harmonic transition-state theory on rev-vdW-DF2 run on reaction Ti(CH3CH(CH2)CH3)Br3* + H* → TiBr3* + CH3CH(CH3)CH3* on Al-terminated γ-TiAl(110) (remark: this method missed its lab check on barriers; a much lower path may exist) finished: log10 of the forward reaction rate per site in s⁻¹ at unit coverages and 200 °C = -0.2, log10 of the forward reaction rate per site in s⁻¹ at unit coverages and 300 °C = 2.2, log10 of the forward reaction rate per site in s⁻¹ at unit coverages and 400 °C = 3.9, log10 kb (s⁻¹ per site, unit coverages) at 300 °C = 0.7
r2SCAN+rVV10 run on Ti-doped polar orthorhombic ZrO2 (Pca2₁) with Ti on 6.25% of cation sites, (001) layer under equibiaxial strain of -2%, one Zr30Ti2O64 special quasi-random cell, domain-wall-free polarization reversal through the tetragonal phase finished: mean anion travel with respect to the cation sublattice = 0.612 Å, effective charge per anion over the polarization reversal path = -2.05 e
r2SCAN + defect scattering theory run on dizirconium silicide in No. 140, nitrogen at an interstitial site (remark: not checked against measurements) finished: orientationally averaged specific residual resistivity (dilute limit) = 49.7 μΩ cm per at.%, specific residual resistivity along the a axis (dilute limit) = 65.6 μΩ cm per at.%, out-of-plane (c-axis) residual resistivity per at.%, dilute limit = 18.1 μΩ cm per at.%
B3LYP-D4/C-PCM run on 2nd Si-N hydrolysis intermediate (Si nitride model cluster: SiF3-N(SiH3)2, assisting species: H2SO4, solvent: water), 3 further explicit waters, etchant at 1 mol/L, its parts already together, associative path; at this point: adduct finished: length of the Si–N bond to the leaving group = 1.962 Å, new Si–O bond length = 1.672 Å, bond angle between the newly attached and departing groups = 86 °
DD-PBE0 on HSE06 geometries run on diamond cubic silicon, tellurium-vacancy complex, charge +1, spin 1/2, about Cs symmetry, nucleus: Si with 4 Si at 2.36 Å, 3.81 Å from the atom with the most spin (remark: the isotropic part lacks core polarization) finished: isotropic hyperfine interaction with the ²⁹Si nucleus = -22.0 MHz, axial component b of the ²⁹Si hyperfine tensor (A∥ = a + 2b) = -4.70 MHz
rev-vdW-DF2 run on RuCp2 adsorbed on bare θ-TaN(0001), ending in Ta, intact molecule, surface coverage 1.12 nm^-2 (remark: the same calculation in r2SCAN+rVV10 missed its lab check; partly dissociated, with a bond stretched by over 18%; the surface is metastable, as it has a lower form) finished: E_ads (negative for stable adsorption) = -4.06 eV
PBEsol + a Boltzmann size-effect model run on AlB2-type niobium diboride, orientation-averaged, single crystal, diffuse surface scattering (p = 0) (remark: not checked against measurements; its bulk resistivity comes from a calculation that missed its lab check) finished: ρ_film (5 nm, 295 K) = 14.2 μΩ-cm, ρ_film (10 nm, 295 K) = 11.3 μΩ-cm, ρ_film (20 nm, 295 K) = 9.76 μΩ-cm, ρ_film (50 nm, 295 K) = 8.89 μΩ-cm
r2SCAN+rVV10 run on SiO2(0001) (α-quartz, 9.7 geminal SiOH/nm²), etch step (*O)2SiF2 + HCl(g) + H2O(g) → (*O)SiClF2 + *OH + H2O(g) (HCl breaking the Si-O back bond, with H2O as the proton's relay), 1.44 nm² supercell (remark: a lower adsorbed state, with the proton already passed, may exist; the saddle covers only a later part of the step) finished: ZPE correction to the activation energy from the adsorbed state = 0.09 eV
scalar-relativistic PBE0 run on silver–indium neutral-atom pair in isolation, lowest state found, E(AB) − E(A) − E(B) (remark: not checked against measurements) finished: interaction energy at a separation of 2.4 Å = -1.437 eV
transition-state theory on optB88-vdW//r2SCAN+rVV10 run on clean Co(0001) surface, pentakis(dimethylamido)tantalum adsorbed, 0.84 nm² surface unit cell, gas-phase pressure of 10 Pa (remark: not checked against measurements; crowded by its periodic images) finished: log10(equilibrium coverage) of the molecularly adsorbed species at 250 °C, as a fraction of sites and with reactions neglected = -0.6
r2SCAN+rVV10 run on wurtzite ZnO co-doped with Li (4.17% of cation sites) and Ga (4.17% of cation sites), relaxed lattice parameters and positions (zero stress), one Zn44Li2Ga2O48 SQS, no configurational averaging finished: average effective coordination number of O = 4.0, mean bond length around O = 1.960 Å
DFT-HSE06 run on V_O in amorphous In-Ga-Zn-O (In:Ga:Zn = 2:1:3 at. ratio), 3-site average, local environment of the O site: 1 In, 1 Ga, 2 Zn (remark: a learned potential made the glass; probably too shallow; leaves out levels buried in the valence band; some of its traps are shallow in r2SCAN, and may ionise in a larger cell) finished: occupied Kohn-Sham defect level with respect to the conduction band edge, charge 0 = -0.73 eV